Computed values

We ran PBEsol on Si: the Si(001) surface with 1 Cl and 2 H added, structure c50530 and found that its energy difference ΔE with respect to the starting configuration is -5.93 eV.
We ran r²SCAN on GaN: GaN with 1 In, 2 N and 1 Si added, and 2 Ga removed, in charge state +1, structure 42f30b and found that its energy difference ΔE with respect to the starting configuration is -0.63 eV.
We ran PBEsol on Al2O3: α-Al2O3 with 1 Mg and 2 H added, and 1 Al removed, in charge state +1, structure f0f19e and found that its energy difference ΔE with respect to the starting configuration is -0.54 eV.
We ran PBEsol on HfO2: monoclinic HfO2 with 2 N added and 1 O removed, in charge state −2, structure 48af98 and found that its energy difference ΔE with respect to the starting configuration is 0.57 eV.
We ran r²SCAN on Ge: the Ge(001) surface with 1 O, 2 P and 2 H added, structure ecec07 and found that its energy difference ΔE with respect to the starting configuration is -3.70 eV.
When AlN: AlN with 3 N, 1 Sc and 1 Si added, and 2 Al removed, in charge state +1, structure e98c0c is calculated with PBEsol, the energy difference ΔE with respect to the starting configuration is 2.04 eV.
When the (001) face of TiN after addition of 1 chlorine, 1 oxygen and 1 titanium atoms (geometry 498209) is calculated with PBEsol, the energy difference ΔE with respect to the starting configuration is 1.03 eV.
We ran PBEsol on MoS2: monolayer MoS2 with 2 O and 1 H added, and 1 Mo removed, structure 45b812 and found that its energy difference ΔE with respect to the starting configuration is -3.53 eV.
When SiO2: α-quartz with 1 O and 3 H added, and 1 Si removed, structure 8a97ce is calculated with PBEsol, the energy difference ΔE with respect to the starting configuration is -11.55 eV.
We ran PBEsol on InAs: the InAs(110) surface with 1 O and 1 Si added, structure 31df2a and found that its energy difference ΔE with respect to the starting configuration is 0.58 eV.
When ZrO2: monoclinic ZrO2 with 1 N and 3 H added, and 2 O removed, in charge state +2, structure 83e433 is calculated with r²SCAN, the energy difference ΔE with respect to the starting configuration is -0.65 eV.
When MgO: MgO with 2 B and 1 H added, and 3 Mg removed, in charge state −2, structure 88d108 is calculated with PBEsol, the energy difference ΔE with respect to the starting configuration is 0.10 eV.
When BN: monolayer hexagonal BN with 2 C and 1 Si added, and 1 B and 1 N removed, structure 28e945 is calculated with PBEsol, the energy difference ΔE with respect to the starting configuration is -0.94 eV.
When In2O3: In2O3 with 1 N, 2 O and 1 H added, structure cf1811 is calculated with PBEsol, the energy difference ΔE with respect to the starting configuration is -0.07 eV.
When InP: InP with 1 Mg, 1 P and 1 Zn added, and 2 In removed, in charge state −1, structure 1536a3 is calculated with PBEsol, the energy difference ΔE with respect to the starting configuration is -0.27 eV.